Nb3Co2Cu (space group P-3m1) by HSE06 → electronic density of states near the Fermi level (within about 0.2 eV) 0.587 states/eV per atom
MgWCl6 (space group R-3) by PBEsol → ρ_calc 3.964 g/cm^3, nearest-neighbor distance averaged over all atoms 2.373 Å, unit cell dimension a 6.077 Å, cell length c 16.54 Å, average W-site bond length (6 nearest neighbors) 2.353 Å
In2TeS4 (space group C2/m) by RS-DDH → calculated smallest direct gap 2.071 eV
Ge5Si3 (space group Cm), +1% biaxial strain in the (010) plane by PET-OMat-S (machine-learned potential) → strain energy per atom 2.197 meV atom⁻¹, average in-plane stress (tensile positive) 1.563 GPa